* amorphous SiO₂ with 4.1 OH groups/nm², Cl atom (in ClZr; bonded to Zr) of the adsorbed product of the step O-H* + (O)2ZrCl2* → (O)3ZrCl* + HCl (earlier: ZrCl4 binds at O-H and loses Cl as HCl, then the grafted group loses Cl as HCl to another O-H), surface coverage 0.69 nm⁻²: PBEsol ΔSCF on r2SCAN+rVV10 geometries (remark: not checked against measurements; one small patch, and a learned potential made the glass; the surface is metastable, as it has a lower form; the product may have lower forms) core-level Cl 2p3/2 binding-energy shift (relative to Cl bonded to Zr in gaseous ZrCl4) -0.97 eV
* uncovered (111) face of iridium, Cl atom (bonded to Si) of intact adsorbed SiCl4, surface coverage 0.98 nm⁻²: PBEsol ΔSCF on r2SCAN+rVV10 geometries (remark: not checked against measurements; at best metastable, as a reacted form is lower; a charge-transfer final state, so the main line may lie higher) core-level Cl 2p3/2 binding-energy shift (relative to Cl bonded to Si in gaseous SiCl4, after adding the adsorbate-free surface's work function) -2.28 eV
* clean Si-Co-Si trilayer-terminated CoSi₂(111), Cl atom (bonded to Ti, and to Si of the surface; one of 2 alike) of intact adsorbed TiCl4, surface coverage 0.91 nm⁻²: r2SCAN ΔSCF on r2SCAN+rVV10 geometries (remark: not checked against measurements; at best metastable, as a reacted form is lower) core-level Cl 2p3/2 binding-energy shift (relative to Cl bonded to Ti in gaseous TiCl4, after adding the adsorbate-free surface's work function) -1.98 eV, initial-state part of the Cl 2p3/2 shift (relative to Cl bonded to Ti in gaseous TiCl4, after adding the adsorbate-free surface's work function) 0.52 eV, final-state (screening) part of the Cl 2p3/2 shift (relative to Cl bonded to Ti in gaseous TiCl4, after adding the adsorbate-free surface's work function) -2.50 eV
* RuAl(110) (clean surface), Cl atom (bonded to Mo) of intact adsorbed MoCl5, surface coverage 1.00 nm⁻²: PBEsol ΔSCF on r2SCAN+rVV10 geometries (remark: not checked against measurements; at best metastable, as a reacted form is lower; a charge-transfer final state, so the main line may lie higher) core-level Cl 2p3/2 binding-energy shift (relative to Cl bonded to H in gaseous HCl, after adding the adsorbate-free surface's work function) -5.37 eV
* bare Ge(100), with buckled dimers (p(2×2)), Cl atom (in Cl3Hf; bonded to Hf; Cl-Hf 2.30 Å) of the adsorbed product of the step HfCl4 → HfCl3* + Cl*, coverage 0.78 per nm²: PBEsol ΔSCF on r2SCAN+rVV10 geometries (remark: not checked against measurements; the product may have lower forms; less sure, as electrons probably drifted into a level that the hole pulls down) core-level Cl 2p3/2 binding-energy shift (relative to Cl bonded to Hf in gaseous HfCl4) -1.89 eV
* clean m-HfO₂(001), Cl atom (bonded to 2 Hf of the surface) of reacted SiMe3Cl (split into C3H9Si (on O) and Cl (on Hf)), surface coverage 0.95 nm⁻²: r2SCAN ΔSCF on r2SCAN+rVV10 geometries (remark: not checked against measurements; the surface is metastable, as it has a lower form; other products may be lower) core-level Cl 2p3/2 binding-energy shift (relative to Cl bonded to Si in gaseous SiMe3Cl) -0.98 eV, initial-state part of the Cl 2p3/2 shift (relative to Cl bonded to Si in gaseous SiMe3Cl) 0.59 eV, final-state (screening) part of the Cl 2p3/2 shift (relative to Cl bonded to Si in gaseous SiMe3Cl) -1.57 eV
* GaN(0001) with H₂O adsorbed on a quarter of the first-layer Ga atoms and OH on all the others, Cl atom (in Cl3Hf; bonded to Hf; accepting an H bond from O; one of 3 alike) of the adsorbed product of the step O-H* + HfCl4 → O-HfCl3* + HCl, surface coverage 0.95 nm⁻²: PBEsol ΔSCF on r2SCAN+rVV10 geometries (remark: not checked against measurements; the slab has an unscreened polarization field; the surface is metastable, as it has a lower form; the product may have lower forms) core-level Cl 2p3/2 binding-energy shift (relative to Cl bonded to Hf in gaseous HfCl4) -2.74 eV
* uncovered (110) face of molybdenum, Cl atom (in Cl4Ta; bonded to Ta, and to Mo of the surface; one of 2 alike) of the adsorbed product of the step TaCl5 → TaCl4* + Cl*, surface coverage 0.89 nm⁻²: r2SCAN ΔSCF on r2SCAN+rVV10 geometries (remark: not checked against measurements; the product may have lower forms) core-level Cl 2p3/2 binding-energy shift (relative to Cl bonded to Ta in gaseous TaCl5, the mean over its unlike such atoms, after adding the adsorbate-free surface's work function) -2.23 eV, initial-state part of the Cl 2p3/2 shift (relative to Cl bonded to Ta in gaseous TaCl5, the mean over its unlike such atoms, after adding the adsorbate-free surface's work function) 0.08 eV, final-state (screening) part of the Cl 2p3/2 shift (relative to Cl bonded to Ta in gaseous TaCl5, the mean over its unlike such atoms, after adding the adsorbate-free surface's work function) -2.31 eV
* pristine NiSi(010) in the Pnma setting with b as the smallest lattice parameter, Cl atom (bonded to Ti) of intact adsorbed TiCl4, surface coverage 0.89 nm⁻²: PBEsol ΔSCF on r2SCAN+rVV10 geometries (remark: not checked against measurements; the thin slab distorts; the surface is metastable, as it has a lower form; may be in another magnetic state; at best metastable, as a reacted form is lower) core-level Cl 2p3/2 binding-energy shift (relative to Cl bonded to Ti in gaseous TiCl4, after adding the adsorbate-free surface's work function) -2.99 eV
* uncovered (0001) face of ruthenium, Cl atom (bonded to 3 Ru of the surface) of reacted WOCl4 (split into Cl3OW (on Ru) and Cl (on Ru)), surface coverage 0.99 nm⁻²: r2SCAN ΔSCF on r2SCAN+rVV10 geometries (remark: not checked against measurements; other products may be lower) core-level Cl 2p3/2 binding-energy shift (relative to Cl bonded to W in gaseous WOCl4, after adding the adsorbate-free surface's work function) -2.10 eV, initial-state part of the Cl 2p3/2 shift (relative to Cl bonded to W in gaseous WOCl4, after adding the adsorbate-free surface's work function) 0.62 eV, final-state (screening) part of the Cl 2p3/2 shift (relative to Cl bonded to W in gaseous WOCl4, after adding the adsorbate-free surface's work function) -2.72 eV
* clean C54-TiSi₂(001), Cl atom (bonded to Ti of the surface; one of 2 alike) of reacted Cl2 (split into 2 × Cl (on Ti)), surface coverage 0.64 nm⁻²: r2SCAN ΔSCF on r2SCAN+rVV10 geometries (remark: not checked against measurements; the thin slab distorts; the surface is metastable, as it has a lower form; other products may be lower) core-level Cl 2p3/2 binding-energy shift (relative to Cl bonded to Cl in gaseous Cl2, after adding the adsorbate-free surface's work function) -6.10 eV, initial-state part of the Cl 2p3/2 shift (relative to Cl bonded to Cl in gaseous Cl2, after adding the adsorbate-free surface's work function) -2.80 eV, final-state (screening) part of the Cl 2p3/2 shift (relative to Cl bonded to Cl in gaseous Cl2, after adding the adsorbate-free surface's work function) -3.30 eV
* AlN(10-10) (clean surface), Cl atom (in ClMoO2; bonded to Mo) of the adsorbed product of the step MoO2Cl2 → MoO2Cl* + Cl*, surface coverage 1.08 nm⁻²: r2SCAN ΔSCF on r2SCAN+rVV10 geometries (remark: not checked against measurements; the product may have lower forms) core-level Cl 2p3/2 binding-energy shift (relative to Cl bonded to Mo in gaseous MoO2Cl2) -2.89 eV, initial-state part of the Cl 2p3/2 shift (relative to Cl bonded to Mo in gaseous MoO2Cl2) -1.51 eV, final-state (screening) part of the Cl 2p3/2 shift (relative to Cl bonded to Mo in gaseous MoO2Cl2) -1.38 eV
* Si(100)-(2×1), with one NH2 and one H on each dimer, and every NH2 on the same side of the row, Cl atom (bonded to Zr; one of 4 alike) of intact adsorbed ZrCl4, coverage 0.85 per nm²: r2SCAN ΔSCF on r2SCAN+rVV10 geometries (remark: not checked against measurements) core-level Cl 2p3/2 binding-energy shift (relative to Cl bonded to Zr in gaseous ZrCl4) -3.33 eV, initial-state part of the Cl 2p3/2 shift (relative to Cl bonded to Zr in gaseous ZrCl4) -2.08 eV, final-state (screening) part of the Cl 2p3/2 shift (relative to Cl bonded to Zr in gaseous ZrCl4) -1.25 eV
* amorphous InGaZnO₄ with 6.9 OH groups/nm², Cl atom (bonded to Zn, and to Zn of the surface) of intact adsorbed ZnCl2, surface coverage 0.86 nm⁻²: r2SCAN ΔSCF on r2SCAN+rVV10 geometries (remark: not checked against measurements; one small patch, and a learned potential made the glass; the surface is metastable, as it has a lower form; a bond of the surface opens) core-level Cl 2p3/2 binding-energy shift (relative to Cl bonded to Zn in gaseous ZnCl2) -2.13 eV, initial-state part of the Cl 2p3/2 shift (relative to Cl bonded to Zn in gaseous ZnCl2) -0.61 eV, final-state (screening) part of the Cl 2p3/2 shift (relative to Cl bonded to Zn in gaseous ZnCl2) -1.52 eV
* hydroxyl-terminated α-Al₂O₃(0001) at a bridging OH coverage of 15.3 nm⁻², Cl atom (in Cl2HHfO; bonded to Hf; accepting an H bond from O; Cl-Hf 2.46 Å) of the adsorbed product of the step O-HfCl3* + H2O → O-HfCl2(OH)* + HCl (earlier: HfCl4 binds at O-H and loses Cl as HCl), surface coverage 0.73 nm⁻²: r2SCAN ΔSCF on r2SCAN+rVV10 geometries (remark: not checked against measurements; the product may have lower forms) core-level Cl 2p3/2 binding-energy shift (relative to Cl bonded to Hf in gaseous HfCl4) -3.57 eV, initial-state part of the Cl 2p3/2 shift (relative to Cl bonded to Hf in gaseous HfCl4) -2.77 eV, final-state (screening) part of the Cl 2p3/2 shift (relative to Cl bonded to Hf in gaseous HfCl4) -0.80 eV
* MgO(100) (clean surface), Cl atom (bonded to Si; one of 3 alike) of intact adsorbed Si2Cl6, surface coverage 0.71 nm⁻²: PBEsol ΔSCF on r2SCAN+rVV10 geometries (remark: not checked against measurements; a bond of the surface opens) core-level Cl 2p3/2 binding-energy shift (relative to Cl bonded to Si in gaseous Si2Cl6) -2.11 eV
* bare TiN(100), Cl atom (bonded to Ti of the surface) of the adsorbed product of the step HfCl4 → HfCl3* + Cl*, coverage 0.86 per nm²: RPBE ΔSCF on r2SCAN+rVV10 geometries (remark: not checked against measurements; the program warned about the relaxation's electronic state; the product may have lower forms) core-level Cl 2p3/2 binding-energy shift (relative to Cl bonded to Hf in gaseous HfCl4, after adding the adsorbate-free surface's work function) -5.35 eV
* hydroxylated (-111) face of monoclinic-phase ZrO₂ bearing 4.5 bridging OH groups per square nanometer, Cl atom (bonded to O and Zr of the surface; accepting an H bond from O) of reacted Cl2 (split into Cl (on Zr) and ClHO (with OH from the slab, on Zr)), surface coverage 0.75 nm⁻²: PBEsol ΔSCF on r2SCAN+rVV10 geometries (remark: not checked against measurements; other products may be lower; less sure, as electrons probably drifted into a level that the hole pulls down) core-level Cl 2p3/2 binding-energy shift (relative to Cl bonded to Cl in gaseous Cl2) -2.42 eV
* bare (10-10) facet of hexagonal wurtzite ZnO, Cl atom (bonded to 2 Zn of the surface; one of 2 alike) of the adsorbed product of the step HfCl3* → HfCl2* + Cl* (earlier: HfCl4 dissociates at its bond to Cl), surface coverage 0.75 nm⁻²: HSE06 ΔSCF on r2SCAN+rVV10 geometries (remark: not checked against measurements; the product may have lower forms) core-level Cl 2p3/2 binding-energy shift (relative to Cl bonded to Hf in gaseous HfCl4) -1.94 eV
* bare NiAl(110), Cl atom (bonded to Si; one of 2 alike) of intact adsorbed SiH2Cl2, coverage 1.08 per nm²: PBEsol ΔSCF on r2SCAN+rVV10 geometries (remark: not checked against measurements; partly dissociated, with a bond stretched by over 18%) core-level Cl 2p3/2 binding-energy shift (relative to Cl bonded to Si in gaseous SiH2Cl2, after adding the adsorbate-free surface's work function) -2.44 eV
* bare anatase TiO2(101), Cl atom (bonded to Ti of the surface) of the adsorbed product of the step MoO2Cl* → MoO2* + Cl* (earlier: MoO2Cl2 dissociates at its bond to Cl), coverage 0.86 per nm²: r2SCAN ΔSCF on r2SCAN+rVV10 geometries (remark: not checked against measurements; the product may have lower forms) core-level Cl 2p3/2 binding-energy shift (relative to Cl bonded to Mo in gaseous MoO2Cl2) -3.46 eV, initial-state part of the Cl 2p3/2 shift (relative to Cl bonded to Mo in gaseous MoO2Cl2) -1.78 eV, final-state (screening) part of the Cl 2p3/2 shift (relative to Cl bonded to Mo in gaseous MoO2Cl2) -1.68 eV
* bare Cu(111), Cl atom (bonded to 3 Cu of the surface) of adsorbed atomic Cl, coverage 1.14 per nm²: RPBE ΔSCF on r2SCAN+rVV10 geometries (remark: not checked against measurements) core-level Cl 2p3/2 binding-energy shift (relative to Cl bonded to H in gaseous HCl, after adding the adsorbate-free surface's work function) -4.37 eV
* clean, dimerized Si₀.₅Ge₀.₅(100) with p(2x2) dimer buckling, Cl atom (bonded to Si of the surface) of reacted SiMe3Cl (split into C3H9Si (on Ge) and Cl (on Si)), surface coverage 0.82 nm⁻²: HSE06 ΔSCF on r2SCAN+rVV10 geometries (remark: not checked against measurements; one random arrangement of the alloy; other products may be lower) core-level Cl 2p3/2 binding-energy shift (relative to Cl bonded to Si in gaseous SiMe3Cl) -1.47 eV
* uncovered (111) face of aluminum, Cl atom (bonded to B, and to Al of the surface; one of 2 alike) of intact adsorbed BCl3, surface coverage 0.91 nm⁻²: RPBE ΔSCF on r2SCAN+rVV10 geometries (remark: not checked against measurements) core-level Cl 2p3/2 binding-energy shift (relative to Cl bonded to B in gaseous BCl3, after adding the adsorbate-free surface's work function) -3.39 eV